Calculated properties

[PBEsol] LiC₂HO₂ (P1̄), +1.5% strain applied along the [100] axis: energy relative to the unstrained structure = 0.210 meV atom⁻¹, uniaxial stress (tension positive) = 0.505 GPa